{"formula": "(100) LaAg3Al surface", "sg": "I4mm, No. 107", "case": "6.4 Å slab", "xc": "HSEsol", "E_vac − EF [eV]": 3.4}